Computed values

We ran EAM (force field) on CoNiPd2 in P2/m and found that its energy of mixing from CoPd and NiPd in the R-3m structure is 0.541 meV/atom.